{"compound": "amorphous hydrogenated silicon-rich nitride (SiN:H) with 13 atomic percent hydrogen (simulation cell Si52N56H16)", "system": "reaction Si-Si + NH3 → Si-NH2 + H-Si of one molecule with one Si-Si bond, at one 2.37 Å bond picked as typical, with the attacked Si bonded to 2 N and 2 Si, and the leaving Si to 1 H, 2 N and 1 Si at angles of 100°, 114° and 119° to the bond, before the molecule comes", "method": "r2SCAN+rVV10", "remark": "the glass is a bond-switching model", "Bader charge on Si at the site of attack [e]": 1.52, "Bader charge of the leaving silicon [e]": 2.06}
{"compound": "Pt", "space_group": "Fm-3m", "system": "free-standing 0.68 nm thick (111) film, 3 atomic layers, with 7.5 Cl atoms/nm² adsorbed in an ordered layer on the top face", "method": "RPBE on rescaled PBEsol geometries", "Fermi-level DOS normalized per conductor atom [states/(eV atom)]": 1.78}